{"formula": "Li2TaNbO4", "sg": "#51", "xc": "r2SCAN", "average volume per atom [Å3/atom]": 9.5}
{"formula": "KCu3Se2", "sg": "#164", "xc": "r²SCAN+rVV10", "average volume per atom [Å3/atom]": 24.4}
{"formula": "Zr5Ga3", "sg": "#193", "xc": "r2SCAN", "average volume per atom [Å3/atom]": 20.4}
{"formula": "K6NaGeVO8", "sg": "#4", "xc": "HSE06", "average volume per atom [Å3/atom]": 18.5}